Simulation summary

Within CCSD(T)//ωB97X-D3(BJ), dissociative electron attachment to gas-phase TaH2Cl3 yielding TaH2Cl2⁻ + Cl (remark: not checked against measurements) is found to have a thermochemical threshold E_th(0 K) of 2.78 eV.